## NaIrS2 [P63/mmc]
r²SCAN results
mean electron effective mass: 0.38 m_e

## NaGaSe2 [I4/mcm]
WC results
mean electron effective mass: 0.32 m_e

## Cd2Mg3S2Te3 [R3m]
GGA-PBEsol results
mean electron effective mass: 0.19 m_e

## trigonal ordered Mg$_{0.25}$Cd$_{0.5}$Hg$_{0.25}$Se [P3m1]
HISS+SOC results
mean electron effective mass: 0.12 m_e

## monoclinic K$_2$SrZn$_2$S$_4$ [C2/m]
GGA-PBEsol results
mean electron effective mass: 0.28 m_e

## orthorhombic Lu$_3$ScS$_3$O$_4$ [Amm2]
optB86b-vdW results
mean electron effective mass: 0.32 m_e

## tetragonal La$_2$TaVO$_8$ [I-4m2]
EV93 results
mean electron effective mass: 2.01 m_e

## monoclinic Hf$_2$PtS$_4$Se$_2$ [C2/m]
AK13 results
remark: doubtful
mean electron effective mass: 0.52 m_e

## cubic potassium tetrathiophosphate [I-43m]
r²SCAN results
mean electron effective mass: 0.73 m_e

## monoclinic Rb$_2$AuInBr$_4$ [P2/m]
DFT-LDA results
mean electron effective mass: 1.21 m_e

## Al4TeSeS2Br4 [P1]
r²SCAN+D3(BJ) results
remark: doubtful
mean electron effective mass: 0.48 m_e

## tetragonal Ca$_3$Sc$_2$O$_6$ [I4/mmm]
r²SCAN results
mean electron effective mass: 1.51 m_e